| compound | space group | system | method | remark | principal ⁶⁹Ga hyperfine value (smallest in size) [MHz] | principal ⁶⁹Ga hyperfine value (middle in size) [MHz] | principal ⁶⁹Ga hyperfine value (largest in size) [MHz] |
|---|---|---|---|---|---|---|---|
| wurtzite GaN | P63mc | Mn on Ga's site next to interstitial N, charge +1, spin 2, about Cs symmetry, nucleus: Ga with 4 N at 1.90 to 2.01 Å, 3.44 Å from the atom with the most spin, mean of 2 alike | HSE06 | a state with opposed spins is lower; not HSE06's ground state; the isotropic part lacks core polarization | 11.7 | 11.9 | 27.6 |